formula; symmetry; method; result
ScNi2RuC; P4/mmm; r2SCAN; "spectral reflectance R(λ) at 450 nm 45 %; spectral reflectance R(λ) at 550 nm 49 %; spectral reflectance R(λ) at 633 nm 52 %; spectral reflectance R(λ) at 650 nm 52 %"
Ca2LaMn4AmO12; Pm; HSE06; "max. abs. magnetic moment per Am atom (within atomic spheres) 5.42 μB; max. abs. magnetic moment per Mn atom (within atomic spheres) 3.15 μB"
Ti6PtIn; Pm-3; r2SCAN; magnetic moment 0.0 μ_B/atom
Ca3Mn2O8; R-3m; r²SCAN+U shifted to the HSE06 gap; "refractive index in the long-wavelength limit 2.06; electronic dielectric constant 4.26; optical constant n at 589 nm 2.14; static electronic birefringence 0.022; birefringence (λ = 589 nm) 0.023; Abbe number 19"